{"formula": "elpasolite Cs₂F₆KLu", "xc": "DFT-HSE06", "theoretical least direct gap [eV]": 8.50, "theoretical band gap with spin-orbit coupling [eV]": 8.29, "theoretical least direct gap with spin-orbit coupling [eV]": 8.29}
{"formula": "trigonal BaCl₈Co₂Ni", "sg": "P-3, #147", "xc": "r²SCAN+U", "theoretical least direct gap [eV]": 3.42}